HSE06+D3 predicts that W7MoS16 (R3m) has a theoretical VBM–CBM gap of 1.31 eV.
r2SCAN predicts that the (100) surface of Pb5Zr2Ti3O15 (Pmm2) has a specific surface energy of 0.85 J/m2.